tetragonal AgCu₂Br₃ [I4̄m2]
functional: GFN1-xTB (tight binding)
lowest zone-center optical phonon frequency (negative if imaginary): 39.15 cm⁻¹